{"compound": "BaRhPdSn2", "space_group": "P4/nmm", "method": "PBEsol + SOC", "electron phonon coupling lambda": 0.35, "three lowest branches share of lambda [%]": 28, "superconducting temperature [K]": 0.00, "superconducting temperature anisotropic [K]": 0.00, "Sommerfeld coefficient with phonon enhancement [mJ/(K² mol of formula units)]": 7.4, "states of both spins at Fermi level [per eV per atom]": 0.47}
{"compound": "BiSiTe3", "space_group": "P-31m", "system": "conduction electrons", "method": "r²SCAN + SOC", "remark": "The undoped crystal's own electrons and holes change the coefficient by 10 μV/K or more up to 10¹⁸ per cm³ at 600 K and up to 10¹⁹ at 900 K, and the second set's often at heavier doping and lower temperature too. Those values hang on the gap, and on giving electrons and holes the same relaxation time. r2SCAN usually makes a gap too narrow. HSE06 gives these bands a gap of 0.34 eV", "Seebeck coefficient at 600 K (doping 1e+18 per cm³) [μV/K]": -220, "Seebeck coefficient at 600 K (doping 1e+19 per cm³) [μV/K]": -200, "Seebeck coefficient at 600 K (doping 1e+20 per cm³) [μV/K]": -103}
{"compound": "Ag6Mo2O7ClF3", "space_group": "P3m1", "method": "DFT-r2SCAN", "static permittivity": 11.1}
{"compound": "BaSr2CaTe4", "space_group": "P2/m", "method": "r²SCAN+rVV10 and r²SCAN", "hole Frohlich coupling": 1.70, "hole polaron binding [meV]": 36, "hole polaron mass [m_e]": 0.72, "mean longitudinal polar phonon [meV]": 21}